Q: What does ωB97X-D3(BJ) give for gaseous MnO3Cl⁺ (doublet, rearranged, cation of: chlorotrioxomanganese)?
A: The shortest Mn–O distance is 1.482 Å and the d(Mn–Cl) is 2.017 Å.

Task: estimate the ωB97X-D3(BJ) result for gaseous MnO(OH)2 (name: dihydroxooxomanganese).
Answer: smallest manganese–oxygen internuclear separation (central atom to ligand) 1.561 Å, longest Mn(center)–O(ligand) distance 1.761 Å, smallest O–Mn–O bond angle 119 ° and ∠(O–Mn–O)_max 122 °

Q: What does PBE0-D3(BJ) give for gaseous Mn(OAc)2?
A: The d_min(Mn-O), central atom to ligand is 2.086 Å, the maximum Mn-O distance between the central atom and its ligands is 2.090 Å, the q(Mn) of the central atom, IAO is 1.39 e and the Bader partial charge on the Mn centre is 1.50 e.